Computed values

LAK with a full core hole on r²SCAN geometries gives an O atom (neighbours Zn at 1.98 Å (which has 5 O), In at 2.19 Å (5 O), In at 2.24 Å (6 O), In at 2.37 Å (6 O); 2.38 Å from the defect) at an O vacancy (charge +2; the missing O was bonded to 2 In and 1 Zn; nearest metals In at 2.1 Å, Zn at 2.2 Å, In at 2.6 Å, In at 3.3 Å and In at 3.4 Å) in amorphous In-Ga-Zn-O (In:Ga:Zn = 10:1:1) (remark: such values missed their lab check; a learned potential made the glass) a shift in the O K-edge absorption threshold with respect to the same atom without the defect of 0.13 eV and an O K-edge absorption centroid shift relative to the same atom without the defect of -0.33 eV.
DFT-PBEsol predicts that wz-AlN with a cation-site B concentration of 16.7% ((0001) epitaxial film, 0% biaxial strain, alloy modeled by one Al40B8N48 SQS) (remark: the same calculation in r2SCAN+rVV10 missed its lab check) has an optical dielectric constant normal to the c-axis of 4.69 and an ε_zz^∞ (z ∥ c) of 4.90.
DFT (r2SCAN) gives Au on Ga's site in wurtzite GaN in P63mc (in its lowest form at each charge) (remark: not checked against measurements) a minimum eigenvalue of the elastic dipole tensor P(q = +1), electron chemical potential at the VBM (positive for a defect that expands the host) of 8.6 eV, a middle of the three eigenvalues of the elastic dipole P, charge state q = +1, Fermi level pinned at the VBM, P > 0 for expansion of 10.5 eV and a P_1 in the +1 charge state for E_F = E_v (elastic dipole principal values ordered P_1 ≥ P_2 ≥ P_3, positive for dilatation of the crystal) of 10.5 eV.
ωB97M-V//ωB97X-D3(BJ) predicts that gaseous OsO (name: osmium monoxide) (remark: a ground state's spin is unsure; spin-contaminated; lacks the spin-orbit correction) has a triplet energy relative to the singlet (without ZPE) of 0.00 eV and a singlet–quintet electronic energy gap (E_quintet − E_singlet) of 0.01 eV.
HSE06 on r²SCAN+rVV10 geometries gives rock salt GaN with Mg on 8.33% of the cation sites and Hf on 8.33% of the cation sites (stress-free, one quasi-random Ga40Mg4Hf4N48 cell) (remark: not checked against measurements) an E_VBM − E_VBM(wurtzite), aligned at the anions of 0.13 eV and a conduction band edge position relative to the wurtzite conduction band edge, aligned at the anions of -0.54 eV.
DFT-PBEsol gives Zn diffusion in the Σ9 symmetric tilt grain boundary of fcc Cu with (221) boundary plane and [1-10] tilt axis (remark: the same calculation in r2SCAN missed its lab check) a relative energy of substitutional Zn, referenced to the most stable Zn state there of 0.00 eV, an energy of the Zn_Cu–v_Cu pair above the most favourable Zn configuration there of 0.50 eV and a ΔE_int for Zn (interstitial or interstitialcy, relative to the most stable Zn state there) of 0.96 eV.
r²SCAN+rVV10 gives wurtzite AlN with Be on 12.5% of the cation sites and compensating vacancies on 4.17% of the N sites (stress-free, one quasi-random Al42Be6N46 cell) (remark: not checked against measurements) a unit-cell edge length a of 3.090 angstrom and a unit-cell dimension along the c axis of 4.937 angstrom.
HSE06 at r²SCAN's lattice gives the C_i defect in β-Si3N4 (q = 0, point group Cs) a d(C–N) at the defect of 1.395 angstrom.
DFT (r2SCAN) predicts that the (2 1 1) facet of Mo in Im-3m (slab thickness 15.4 Å, relaxed 1×1 surface cell, interlayer spacing at the cut 1.29 Å, Mo at a depth of 2.37 Å from the outermost atom) has an atomic displacement along the outward surface normal from the bulk-truncated position of 0.02 angstrom, an in-plane displacement from the bulk position of 0.04 angstrom, a Bader effective charge Q of 0.10 e and a minimum Mo-Mo distance of 2.506 angstrom.
DFT (r2SCAN) gives Sc substituting for Al at the coincidence interface of Al3Sc(111) with N-terminated WC-type TaN(0001) (one antisite atom per 0.87 nm², matched at 1:4 surface cells, rotated by 0°, TaN strained by -1.6% and -1.6%) (remark: this method missed its lab check; an idealized interface, with no sites tried inside the TaN; the conductor would break within itself first; the fracture surfaces are metastable) a Rice–Wang strengthening energy per antisite atom on the TaN fracture surface (positive if strengthening, negative if embrittling) of -2.90 eV and a change in the work of separation per unit area for an antisite atom on the TaN fracture surface of -0.54 J/m^2.
DFT (r2SCAN) predicts that a Ga atom (neighbours O at 1.85, 1.89 and 1.93 Å; H at 1.69 and 1.81 Å; nearest metal Ga at 3.15 Å; 1.57 Å from the defect) at an O vacancy holding two H (charge 0; as two H on metals; the missing O was bonded to 3 Ga; nearest metals Ga at 1.6 Å, Ga at 1.8 Å, Ga at 2.7 Å, Ga at 2.8 Å and Ga at 3.4 Å) in amorphous form of Ga2O3 (remark: such values missed their lab check; a learned potential made the glass) has a C_Q(⁷¹Ga) of -13.6 MHz and a quadrupolar asymmetry parameter η_Q of 0.28.
harmonic transition-state theory on optB88-vdW//rev-vdW-DF2 gives the reaction Ir(C2H4)2(acac)* → Ir(CH3C(O)CC(CH3)O)(C2H4)2* + H* on Ir(111) (acac: acetylacetonate) (remark: the same calculation in rev-vdW-DF2 missed its lab check on barriers; it probably has a faster way to split) a lg(k_fwd/s⁻¹) at 200 °C of 7.6, a lg(k_fwd/s⁻¹) at 300 °C of 8.8, a lg(k_fwd/s⁻¹) at 400 °C of 9.6, a log10 of the reverse rate constant in s⁻¹ at 300 °C, per site at unit coverages of 4.1 and a log10 of the reactive sticking coefficient at 300 °C of 0.0.
hybrid DFT (HSE06) predicts that the F_O–Va_O center in m-HfO2 (charge -2, spin 1/2, on the O site with 4 Hf at a mean 2.20 Å and the O site with 3 Hf at a mean 2.08 Å, about C1 symmetry, nucleus: F with 3 Hf at 2.11 to 2.25 Å, part of the defect, 3.77 Å from the atom with the most spin) (remark: in a test radical the isotropic part was over 25% off the all-electron value) has an isotropic ¹⁹F hyperfine coupling constant of 3.36 MHz and a ¹⁹F axial hyperfine parameter (A∥ − a_iso)/2 of -1.57 MHz.
DFT (r2SCAN) gives Hf hopping between interstitial positions in monoclinic ZrO2 (path: the lowest for long-range travel along one line, charge +4) (remark: a rival form or path lies close; not checked against measurements) a migration volume ΔV_m = ∂E_m/∂P of 11.4 Å³, a dE_m/dε for in-plane biaxial strain, (001) plane (ε > 0 in tension) of 109 meV/% and a strain derivative of the migration barrier for uniaxial stress along [100] (tensile strain positive) of -96 meV/%.
r²SCAN+rVV10 predicts that the reaction Si-Si + HF → Si-F + H-Si of one molecule with one Si-Si bond in hydrogenated a-SiC containing 42 atom % H (Si40C44H60 supercell) (at one 2.47 Å bond picked for a low transition state, with the attacked Si bonded to 3 C and 1 Si, and the leaving Si to 3 C and 1 Si at angles of 101°, 110° and 119° to the bond, with the molecule beside it, before it reacts) (remark: the glass is a bond-switching model) has a net charge on the attacked Si by Bader partitioning of 2.06 e, a partial charge (Bader) on the leaving Si of 1.96 e, a Bader effective charge of the F atom originating from the molecule of -0.79 e and a Bader charge on the transferred H atom of 0.69 e.
HSE06 + Boltzmann transport with a constant mean free path predicts that Ga16Co3Y4 in P4/mmm (geometry optimized at the r²SCAN level) (remark: the same calculation in r2SCAN missed its lab check; so anisotropic that a polycrystal's value can lie far from the mean) has an ordinary Hall coefficient for B ∥ a and ω_cτ ≪ 1 at 295 K (R_H < 0 for electrons) of -16.8 ×10⁻¹⁰ m³/C, an ordinary Hall coefficient R_0 in the low-field limit (T = 295 K, H ∥ c, negative for electrons) of 0.355 ×10⁻¹⁰ m³/C and a direction-averaged ordinary low-field Hall coefficient R_H at 295 K (negative for electrons) of -11.1 ×10⁻¹⁰ m³/C.
r²SCAN on r²SCAN+rVV10 geometries gives the reaction Al-O + NH3 → Al-NH2 + H-O of one molecule with one Al-O bond in amorphous HfAl2O5 (at one 1.82 Å bond picked as typical, with the attacked Al bonded to 5 O, and the leaving O to 3 Al at angles of 98° and 132° to the bond) (remark: not checked against measurements; a learned potential made the glass; other bonds change too; the search is unsure in glasses with a metal) a ΔE(free molecule + empty glass → pre-reaction complex) of 1.64 eV.
DD-PBE0 + transition-state theory with r²SCAN prefactors gives interstitial H in amorphous In2O3 (mean over samples) (remark: a learned potential made the glass; the activation energy is too high, to judge by measurements) a log₁₀ D_eff (cm² s⁻¹) at 100 °C, accounting for trapping in charge state -1, with the Fermi level at the conduction-band minimum of -18.3, a log₁₀ D_eff (cm² s⁻¹) at 200 °C, accounting for trapping in charge state -1, with the Fermi level at the conduction-band minimum of -14.8, a log₁₀ D_eff (cm² s⁻¹) at 300 °C, accounting for trapping in charge state -1, with the Fermi level at the conduction-band minimum of -12.4 and a log₁₀ D_eff (cm² s⁻¹) at 400 °C, accounting for trapping in charge state -1, with the Fermi level at the conduction-band minimum of -10.8.
LAK on r²SCAN geometries predicts that a Zn atom (bonded to 4 O at 1.97 to 2.16 Å) in amorphous In-Ga-Zn oxide (In:Ga:Zn = 1:1:2) (defect-free, quenched sample 2) (remark: such values missed their lab check; a learned potential made the glass) has a ⁶⁷Zn quadrupole coupling constant (C_Q) of 20.0 MHz.
a collision-limit estimate on PBE0-D3(BJ) with Lindemann falloff gives the gas-phase reaction AlH2(CH3O) → AlH2 + CH3O (remark: not checked against measurements) a log10 of the upper-bound rate coefficient in s⁻¹ (300 °C, 100 Pa N2 buffer gas) of -23.3.
ωB97M-V/C-PCM//B3LYP-D4 predicts that HF + Si(NH2)3(OSiF3) → SiF4 + Si(OH)(NH2)3 (in water) (1 mol dm⁻³ in pure water, undissociated forms, no explicit solvent) (remark: checked against only a few measurements) has a reaction free energy at 25 °C of 0.9 kJ/mol.
r²SCAN with a full core hole gives an O atom (of a hydroxyl; neighbours In at 2.20 Å (which has 5 O), In at 2.21 Å (6 O), In at 2.38 Å (6 O); H at 1.009 Å; 1.01 Å from the defect) at interstitial H (charge +1; as a hydroxyl; nearest metals In at 2.6 Å, In at 2.6 Å, In at 2.8 Å, In at 2.9 Å and In at 3.1 Å) in amorphous In-Ga-Zn-O (In:Ga:Zn = 3:1:1) (remark: such values missed their lab check; a learned potential made the glass) a shift in the O K-edge absorption threshold with respect to the same atom without the defect of 1.95 eV and an O K-edge absorption centroid shift relative to the same atom without the defect of 1.26 eV.
HSE06+D3(BJ)//r²SCAN+rVV10 gives an isolated Ru adatom on a 1T-PtSe2 monolayer (adsorbed without reacting with the surface) (remark: the same calculation in r2SCAN+rVV10 missed its lab check) a single-atom adsorption strength relative to the gas-phase atom (higher = more strongly bound) of 2.72 eV.
DFT (r2SCAN) predicts that the 12 In atoms in amorphous In-Ga oxide (In:Ga = 1:5) (defect-free, quenched sample 1) (remark: not checked against measurements; a learned potential made the glass) has a mean initial-state ΔE_B(In 1s) for the 6 sites with In–O coordination number 5 (zero at the mean of all In sites) of 0.15 eV and a mean initial-state ΔE_B(In 1s) for the 6 sites with In–O coordination number 6 (zero at the mean of all In sites) of -0.15 eV.
r²SCAN+rVV10 predicts that single Ti atom on free-standing ML 1H-MoS2 with one empty S column (where the atom settles on the sheet) (remark: this method missed its lab check) has a perpendicular distance from the mid-plane of the sheet of 1.82 angstrom.
HSE06 on r²SCAN geometries gives an O vacancy (charge +1; the missing O was bonded to 2 In, 1 Ga and 1 Zn; nearest metals Ga at 1.8 Å, In at 2.2 Å, In at 2.6 Å, Zn at 2.7 Å and Ga at 3.7 Å) in amorphous In-Ga-Zn oxide (In:Ga:Zn = 3:1:2) (remark: not checked against measurements; a learned potential made the glass; it may ionize in a larger cell; this form is never the stable one in HSE06) a root-mean-square width of the entire electron spin resonance spectrum arising from indium, gallium and hydrogen hyperfine interactions of 109.0 mT, an overall ESR hyperfine broadening from In, Ga and H nuclei (standard deviation σ, single dominant nucleus excluded) of 21.0 mT and an effective fraction of the ~170-atom cell over which the spin is delocalised (participation ratio) of 0.026.
rev-vdW-DF2 predicts that CH3CH2CH on (131)-oriented C54 TiSi2 with a mixed Si/Ti terminating layer (crystal axes chosen so that a < b < c) has a nearest surface Si distance from adsorbate C of 1.88 angstrom, a nearest surface Ti distance from adsorbate C of 2.23 angstrom, a nearest surface Ti distance from adsorbate H of 2.01 angstrom, a largest C-H bond length inside the adsorbate of 1.15 angstrom and a maximum C-C bond length within the adsorbate of 1.53 angstrom.
LAK + Boltzmann transport with a constant mean free path gives Ga3Pd7 in C2/m (r2SCAN-relaxed structure, b < c < a) (remark: the same calculation in r2SCAN missed its lab check; so anisotropic that a polycrystal's value can lie far from the mean) a 1/(e·abs(mean R_H)) at 295 K of 15.3 ×10²² cm⁻³ and a 295 K Hall mobility per nm of MFP of 0.221 cm2/V·s.
RPBE//rev-vdW-DF2 gives the reaction Mo((CH3)3CN)2(NH2)* → Mo((CH3)3CN)2(NH)* + H* on Mo/N-terminated β-Mo2N(001) (remark: this method puts whole depositions too far uphill; the program warned about an electronic state) a reaction energy with each species adsorbed separately of -0.03 eV.
hybrid DFT (HSE06) gives the Pt_Ge defect in diamond-cubic Ge (spin state with total moment 1 μB for defect charge +1 and 0 μB for defect charge 0) (remark: the spin is unsure; such energies were too low in their lab check) an E_em^vert (e⁻ capture, initial q = +1) of 0.64 eV and a vertical photoionization energy for hole emission from charge state +1 of 0.16 eV.
DFT (r2SCAN) predicts that an O atom (bonded to 3 In and 1 Ga; 3.33 Å from the defect) at an O vacancy holding two H (charge 0; as two H on metals; the missing O was bonded to 3 In and 1 Zn; nearest metals In at 2.0 Å, In at 2.2 Å, In at 2.3 Å, Zn at 3.1 Å and Ga at 3.6 Å) in amorphous In-Ga-Zn-O (In:Ga:Zn = 2:1:1) (remark: not checked against measurements; a learned potential made the glass; with the core hole its sign may differ) has an O 1s binding energy shift without final-state effects, relative to the O average in the defect-free film of 0.36 eV and an O 1s binding energy shift without final-state effects, relative to the same atom in the absence of the defect of 0.15 eV.
RPBE on r²SCAN geometries predicts that vacancy-mediated Li diffusion in TaSi2 in P6222 (Si-substitutional, in a pair with V_Si, rich limits at Δμ_i = 0 or zero vacancy formation energy, whichever is reached first, without other compounds) (remark: the same calculation in r2SCAN missed its lab check; a lower, disordered structure isn't counted; diffusion in real samples may be far faster) has an activation energy of diffusion with equilibrium vacancies, Ta-rich of 1.90 eV and an activation energy of diffusion with equilibrium vacancies, Si-rich of 2.57 eV.